Compound	Space group	Functional	Result
Tl3Bi2SbSe6	C2/m	r2SCAN+rVV10	hole mass 5° off the ab-plane normal 0.11 m_0; hole eff. mass (5° from a) 0.17 m_0; hole mass along the b-axis 0.18 m_0
C8H7CuF3N4O4S	Cc	r2SCAN+rVV10	hole mass along the b-axis 23 m_0; valence-band hole effective mass at an angle of 9° to the reciprocal axis a* 30 m_0; hole eff. mass (9° from c) 38 m_0
RbNiScF6	Imma	r2SCAN+U	m_h* along a 1.8 m_0
C16H13BrN2O2	P-1	r2SCAN+rVV10	hole mass 13° off the ab-plane normal 13 m_0; hole eff. mass (15° from a) 21 m_0; hole effective mass m_h* at 12° from [010] 30 m_0
GaSbCl6	P21/c	r2SCAN+rVV10	[101] hole mass 2.8 m_0; hole mass along the b-axis 4.3 m_0; hole mass m_h at 15 degrees from [10−1] 10 m_0
C7H7IN2O3	P-1	r2SCAN+rVV10	hole mass m_h at 4 degrees from [101] 1.5 m_0; effective mass of holes at 23° to the ac-plane normal 11 m_0; hole mass m_h at 12 degrees from [1−1−1] 18 m_0
AgS2IO8	C2/m	r2SCAN+rVV10	hole eff. mass (8° from a) 1.9 m_0; hole mass 8° off the ab-plane normal 5.6 m_0; hole mass along the b-axis 8.6 m_0
C18H14N2	Pc	r2SCAN+rVV10	hole mass along the b-axis 3.0 m_0; m_h* (∥ c) 4.3 m_0
Cs2Pd3Po4	Fmmm	r2SCAN+rVV10	hole mass along the b-axis 0.41 m_0; m_h* along a 0.47 m_0; m_h* (∥ c) 1.8 m_0
Cs4PtAs2	R-3m	r2SCAN+rVV10	hole eff. mass (ab plane) 5.4 m_0; m_h* (∥ c) 3.2 m_0
barium hexafluoroiridate(IV)	R-3	DFT (r2SCAN)	hole eff. mass (ab plane) 13 m_0; m_h* (∥ c) 11 m_0
gold(III) fluoride	P6122	r2SCAN+rVV10	hole eff. mass (ab plane) 23 m_0; m_h* (∥ c) 2.6 m_0